DFT results

At the PBEsol level, Ag2InSbSe4 (I-4m2, No. 119) (biaxially strained by -0.5% in the (001) plane) shows a volume of 22.1 Å³/atom.